YScCo4B4 (P4/mmm), neutral Y-on-Co antisite, 40-atom cell, from the pure elements; PBE; E$_{f}$: 5.25 eV
ordered Ta$_{0.75}$Nb$_{0.25}$ (Fm$\bar{3}$m, #225), neutral Ta-site vacancy (V$_\text{Ta}$) (next to 4 Nb and 4 Ta), 32-atom simulation cell, Ta-rich chemical potentials; PBEsol; E$_{f}$: 2.83 eV
δ-MoN (P63mc), neutral N vacancy (site 2 of 2), 32-atom cell, N-rich; r2SCAN (remark: doubtful: it includes the strain energy of another functional's geometry); E$_{f}$: 2.35 eV
palladium nickel silicide PdNi$_{3}$Si$_{4}$ (Pm, #6), neutral antisite Si on the Ni sublattice (Si$_\text{Ni}$) (site 3 of 3), 32-atom supercell, referenced to the pure elements; LDA (remark: doubtful: it includes the strain energy of another functional's geometry); E$_{f}$: 2.53 eV